First-principles data

Within r2SCAN, YCuIn (#189) is found to have a lattice constant a of 7.431 Å, a lattice constant c of 3.946 Å, a density of 7.055 g/cm³, a mean distance to the nearest neighbour of 2.836 Å and a mean distance from In to its 12 nearest neighbours of 3.104 Å.